Simulation summary

Rb2Mo(O2)4 in P21/c by r2SCAN+rVV10 → bulk modulus 28 GPa
Co1 O5 Ru1 Sr1 in P21/c by r2SCAN → bulk modulus 117 GPa
Li3 S8 Sc5 in R-3m by r2SCAN → bulk modulus 75 GPa
CaCu5-type YFe5 in P6/mmm by r2SCAN → bulk modulus 119 GPa